crystal, case, theory, remark, interaction energy (1.6 Å apart) [eV], interaction energy (1.8 Å apart) [eV], interaction energy (2 Å apart) [eV]
free pair of neutral chlorine and rhenium atoms, "ΔE = E_pair − ΣE_atom, lowest electronic state identified", scalar-relativistic LDA, "not checked against measurements; lacks spin-orbit coupling, which matters here", 3.725, -2.056, -3.977